| compound | symmetry | system | functional | remark | result |
|---|---|---|---|---|---|
| MoPt2-type WPt₂ | - | - | DFT-PBEsol | not checked against measurements | ballistic conductance per area (across the (001) plane) 0.540 ×10¹⁵ S/m²; ballistic conductance per area (across the (100) plane) 1.23 ×10¹⁵ S/m²; ballistic conductance per area (across the (010) plane) 0.733 ×10¹⁵ S/m²; ballistic conductance per area (across the (110) plane) 1.08 ×10¹⁵ S/m²; ballistic conductance per area (across the (101) plane) 1.18 ×10¹⁵ S/m²; ballistic conductance per area (across the (011) plane) 0.695 ×10¹⁵ S/m² |
| HfAu₃ | Pmmn | with lattice parameters ordered a < b | LAK | not checked against measurements | ballistic conductance per area (across the (001) plane) 0.373 ×10¹⁵ S/m²; ballistic conductance per area (across the (100) plane) 0.496 ×10¹⁵ S/m²; ballistic conductance per area (across the (010) plane) 0.697 ×10¹⁵ S/m²; ballistic conductance per area (across the (110) plane) 0.558 ×10¹⁵ S/m²; ballistic conductance per area (across the (101) plane) 0.466 ×10¹⁵ S/m²; ballistic conductance per area (across the (011) plane) 0.549 ×10¹⁵ S/m² |
| LuPdGe | Imm2 | at the r2SCAN equilibrium geometry, lattice constants ordered a < c < b | DFT-r2SCAN | - | ballistic conductance per area (across the (111) plane) 0.371 ×10¹⁵ S/m² |
| LaCu₂Si₂ | I4/mmm | - | r²SCAN+SOC | not checked against measurements | ballistic conductance per area (across the (001) plane) 0.508 ×10¹⁵ S/m²; ballistic conductance per area (across the (100) plane) 0.481 ×10¹⁵ S/m²; ballistic conductance per area (across the (110) plane) 0.454 ×10¹⁵ S/m²; ballistic conductance per area (across the (101) plane) 0.490 ×10¹⁵ S/m²; ballistic conductance per area (across the (111) plane) 0.465 ×10¹⁵ S/m²; ballistic conductance per area (mean over all planes) 0.493 ×10¹⁵ S/m² |